CoFe (space group Cmmm, orthorhombic) by GGA-PBEsol -> net spin moment 2.14 Bohr magnetons per atom [lab value: CoFe (ordered CsCl type, Pm-3m): saturation moment per atom 2.5 μB (298 K, atomically ordered, approximate value)]
Si<sub>2</sub>CGe (space group R3m, rhombohedral), (11-20) face, 5.0 Å slab by GGA-PBE -> work function 4.83 eV
Ga<sub>3</sub>AlAs<sub>3</sub>Sb (space group Cm, monoclinic), (0 1 0) face, 4.1 Å slab by rSCAN -> ionization potential 5.49 eV
L12 Ni<sub>3</sub>Fe (space group Pm-3m, cubic) by GGA-PBE (remark: doubtful) -> average Fermi velocity 3.165 10⁵ m/s